DFT results

compound; space group; system; method; result
(110) IrMg2Nb surface; F-43m; d_slab = 4.5 Å; HSE06; calculated bandgap 0.00 eV
(110) AlCuNi2 surface; Pmmm; d_slab = 8.2 Å; HSE12s; workfunction 4.80 eV
CsKMgPb; Ama2; Na dopant on a K site, 1 of 8 replaced; HSE06; substitutional energy 0.25 eV
(11-20) KLaSSe surface; R3m; d_slab = 6.5 Å; HSE06; calculated Eg (direct) 2.607 eV